DFT results

zinc lead bismuth antimonide ZnPbBiSb [Cc]; SG4; D(E) averaged from about 0.4 eV below to about 0.4 eV above E$_{F}$ 0.243 states/eV per atom
B11 TiAu [P4/nmm], +2.4% uniaxial strain along [001], other dimensions held; PET-OMat-S (machine-learned potential) (remark: without LO-TO splitting); highest-frequency Γ mode without LO–TO splitting 263 cm⁻¹